Calculated properties

## CdGa4Sb4S [R3m]
DFT-HSE06 results
volume: 28.3 Å³ per atom

## PdAu12Ag3 [No. 123], point defect Au_Ag (q = 0) (site 2 of 2), 32-site supercell, all Δμ = 0 relative to the elemental phases
AM05 results
remark: doubtful: it includes the strain energy of another functional's geometry
formation energy: 0.15 eV

## SrCaPd4In2 [No. 187], point defect V_Sr (q = 0), 32-site supercell, all Δμ = 0 relative to the elemental phases
DFT-PBEsol results
remark: doubtful
formation energy: 3.35 eV

## Ba2Pt3Ga [No. 25], point defect Ba_i (q = 0), 24-site supercell, all Δμ = 0 relative to the elemental phases
DFT-HSE06 results
remark: doubtful: it includes the strain energy of another functional's geometry
formation energy: 1.81 eV

## Ga3B2As5 [No. 44], point defect V_As (q = 0) (next to 1 B), 50-site supercell, all Δμ = 0 relative to the elemental phases
PET-OMat-S (machine-learned potential) results
formation energy: 2.24 eV

## SrPt3Ga2 [No. 191]
DFT-HSE06 results
density of states within about 0.4 eV of the Fermi level: 0.225 states/eV per atom

## Pb3SnS4 [No. 11]
DFT-PBEsol results
volume: 25.2 Å³ per atom

## TeO3 [No. 12], ultrathin sheet, 1-layer
G0W0+BSE results
binding energy of the lowest direct exciton: 2.220 eV
energy of the lowest bright exciton: 4.583 eV